DFT results

rev-vdW-DF2 predicts that the sublimation Ag3(C5BrF6N2)3(s) → Ag3(C5BrF6N2)3(g) (C5BrF6N2 has SMILES FC(F)(F)c1n[n-]c(C(F)(F)F)c1Br) (molecular crystal, space group Pbca, 8 formula units per primitive cell) (remark: this method missed its lab check on differences between like compounds; this functional's sublimation energies depend on the pseudopotentials) has a ΔE_sub (static, no vibrations) of 200.2 kJ/mol, a ΔH_subl at 298 K (est., static energy less 2RT) of 195.3 kJ/mol, a static sublimation energy without molecular relaxation of 211.5 kJ/mol and a monomer relaxation energy E(optimized) − E(crystal geometry) of -11.2 kJ/mol.
r²SCAN+rVV10 gives a bilayer of α-In2Se3-type Al2Te3 (fourfold side up) on α-In2Se3-type Al2Te3 (fourfold side down) in AbBcA AbCcA stacking (sites lettered from the bottom, anions in capitals) (remark: not checked against measurements) a relative energy with respect to AbBcA BcAaB stacking of 90.33 meV per unit cell and an interlayer distance between facing atomic planes of 4.304 Å.